CaF2 (Fm-3m), O on F's site, net spin 1 μB at charge 0 and 0 μB at charge -1 by HISS (remark: this method missed its lab check) => acceptor ionization energy (0/−) 5.19 eV, (0/−) CTL below the CBM 5.41 eV
product complex for the gas-phase protonolysis reaction TiH₂Br₂ + H₂ → TiH₃Br + HBr, singlet by r²SCAN-D4//ωB97X-D3(BJ) (remark: not checked against measurements) => ΔH(298 K) relative to separated reactants 174.7 kJ/mol
GaP (F-43m) with Al on 3.12% of the Ga sites (7.7×10²⁰ cm⁻³), periodic array of neutral dopants, at the undoped r2SCAN lattice, no spin-orbit coupling by TASK on r²SCAN geometries (remark: not checked against measurements) => host-core-aligned shift of the valence band maximum (VBM) with doping -0.016 eV, spectral weight PKm(k) of the valence band edge state 100 %, Al share of the VB edge 0.4 %, ΔE_CBM (doped minus undoped, host cores aligned) -0.010 eV, Bloch character retained by the conduction band edge 99 %, Al character at the bottom of the conduction band 1.0 %
bare monoclinic ZrO2(-111), ordered monolayer of the carboxylic acid C8H8O2 (R-COOH → RCOO* + H*, R = benzyl, H* on a surface anion) by BEEF-vdW on rev-vdW-DF2 geometries (remark: not checked against measurements; a small difference, which magnifies errors) => reaction energy ΔEr per molecule inserted into the monolayer (from 2.25 to 4.51 molecules/nm², negative if downhill) -1.1 eV